Simulation summary

Pb2CdI6 [P-31m] / r2SCAN+rVV10 / isochoric specific heat at 298 K: 0.172 J/(g K)
MgPtTeO6 [P42nm] / r²SCAN / isochoric specific heat at 298 K: 0.358 J/(g K)
SrTiO3 [P21/m] / r²SCAN / isochoric specific heat at 298 K: 0.525 J/(g K)
K2ZnH4 [Pnma] / r²SCAN / isochoric specific heat at 298 K: 0.754 J/(g K)
calcite-type GaBO3 [R-3c] / r²SCAN / isochoric specific heat at 298 K: 0.584 J/(g K)
clinopyroxene CaCoSi2O6 / r2SCAN+U / isochoric specific heat at 298 K: 0.671 J/(g K)
LiDySe2 [R-3m] / r²SCAN / isochoric specific heat at 298 K: 0.292 J/(g K)
CsGa3 [I-4m2] / r²SCAN / isochoric specific heat at 298 K: 0.282 J/(g K)
RbPd2O3 [R-3m] / r²SCAN / isochoric specific heat at 298 K: 0.345 J/(g K)
YO(NO3) [Pcca] / r2SCAN+rVV10 / isochoric specific heat at 298 K: 0.589 J/(g K)
GeS [P3m1] / r2SCAN+rVV10 / isochoric specific heat at 298 K: 0.437 J/(g K)
FeZrF6 [P-1] / r2SCAN+U / isochoric specific heat at 298 K: 0.651 J/(g K)
claudetite II (As2O3) / r2SCAN+rVV10 / isochoric specific heat at 298 K: 0.477 J/(g K)
TiO2-II / r²SCAN / isochoric specific heat at 298 K: 0.691 J/(g K)
Mg2CdTeSe2 [Cmc21] / r2SCAN+rVV10 / isochoric specific heat at 298 K: 0.315 J/(g K)
YMoN3 [Pmc21] / r²SCAN / isochoric specific heat at 298 K: 0.405 J/(g K)
BaThBr6 [Pmma] / r2SCAN+rVV10 / isochoric specific heat at 298 K: 0.230 J/(g K)
Rb4CdBr6 [R-3c] / r2SCAN+rVV10 / isochoric specific heat at 298 K: 0.290 J/(g K)
Ba3LaInSe6 [R-3c] / r2SCAN+rVV10 / isochoric specific heat at 298 K: 0.235 J/(g K)
K2PbO3 [Pnma] / r²SCAN / isochoric specific heat at 298 K: 0.393 J/(g K)
apatite-type Ba5(AsO4)3Cl / r²SCAN / isochoric specific heat at 298 K: 0.366 J/(g K)
YNbO4 [P2/c] / r²SCAN / isochoric specific heat at 298 K: 0.460 J/(g K)
Sr2AuP [P21/m] / r2SCAN+rVV10 / isochoric specific heat at 298 K: 0.240 J/(g K)
BaTbAgS3 [C2/m] / r2SCAN+rVV10 / isochoric specific heat at 298 K: 0.283 J/(g K)